First-principles data

Task: estimate the DFT-HSE06 result for Pb2HfTiO6 (space group #123) (pressure: 8 GPa).
Answer: calculated bandgap 2.8 eV

Q: What does GLLB-SC give for ordered Sn0.1Si0.4Ge0.5 (space group #82) ([100] axis strained uniaxially by +1%)?
A: The hole eff. mass (directional harmonic avg.) is 0.151 m₀.

Q: What does DFT-r2SCAN give for CuSnP2 (space group #122)?
A: The mean density of states in a window of roughly ±0.2 eV centred on EF is 0.515 states/eV per atom.

Q: What does HSE03 give for GaB3N2As2 (space group #25) (in the GaB3N2P2 lattice)?
A: The calculated bandgap is 0.5 eV.